NaSbSSe (R3m), (11-20) surface, 8.1 Å film; PBE; E_surf 0.19 J m⁻²
YAlN2 (P3m1); HSEsol; theoretical Eg 2.88 eV
ordered ScIn0.5Ga0.5Al2O6 (P1); PBE; effective mass of electrons 0.39 m_e
Cd3Hg2Zn2Te7 (R3m); PET-OMat-S+D3(BJ) (machine-learned potential); ΔEf -0.27 eV per atom